Calculated properties

InGaScAlO6 (R3, rhombohedral), +1% uniaxial strain along [0001], other dimensions held
functional: CHGNet 0.3.0 (machine-learned potential)
total energy per atom referenced to zero strain: 0.724 meV per atom
σ (uniaxial, tension positive): 2.113 GPa

ordered Zr0.2Ti0.8N (C2/m, monoclinic), -3% uniaxial strain along [010]
functional: PET-OMat-S (machine-learned potential)
total energy per atom referenced to zero strain: 10.73 meV per atom
σ (uniaxial, tension positive): -11.55 GPa